First-principles data

When MgRuRhSb (#216) is calculated with HSE06, the calculated E$_g$^SOC is 0.00 eV.

We ran r²SCAN on Co$_2$PdPt (#65) and found that its calculated E$_g$^SOC is 0.00 eV.

When HfRuGa (P-62m) is calculated with r²SCAN, the calculated E$_g$^SOC is 0.00 eV.

When FeCuSn4 (I4/mcm) is calculated with r²SCAN, the calculated E$_g$^SOC is 0.00 eV.